First-principles data

Bi2Sn2Pb4O13 (Imm2) by DFT (PBEsol) => average volume per atom 15 Å^3/atom
In3AlO6 (R32), R3 ordered phase, 38% dissimilar pairs by DFT-LDA => average volume per atom 11 Å^3/atom
AlTi2N MAX phase, biaxially strained by -3% in the (0001) plane by PET-MAD-S 1.6 (machine-learned potential) => average volume per atom 13 Å^3/atom
Nb4TaP5 (P-6m2), biaxially strained by +2% in the (0001) plane by PET-MAD-S 1.6 (machine-learned potential) => average volume per atom 16 Å^3/atom